DFT results

With WC, we obtain for Zr8FeNi3 (P422) a theoretical band gap of 0.00 eV.